Simulation summary

Ba3CaLa2Cu6O13 (Cm, monoclinic)
functional: r2SCAN+U
volume: 14.4 Å³ per atom

CsGaAl2I8 (R-3, rhombohedral)
functional: r2SCAN+rVV10
quadrupole coupling size (Ga): 0.747 MHz
highest NQR line (Ga): 0.374 MHz
field gradient Vzz (Al): -0.26 ×10²¹ V/m²
field gradient's asymmetry (Al): 0.00
quadrupole coupling size (Al): 0.926 MHz
highest NQR line (Al): 0.278 MHz

YZr2Ga6 (P6/mmm)
functional: DFT-r2SCAN
formation energy: -0.62 eV per atom

Ti5Ge4 (Pnma, orthorhombic)
functional: DFT-r2SCAN
remark: metallic, and in good metals electrons carry most of the heat
electronic thermal conductivity by Wiedemann Franz at 300 K (PBEsol): 6.9 W/(m K)
bulk over shear modulus: 1.61
longitudinal sound speed: 6.44 km/s
transverse sound speed: 3.75 km/s
mean sound speed: 4.16 km/s
Debye temperature: 492 K
minimum lattice thermal conductivity: 1.2 W/(m K)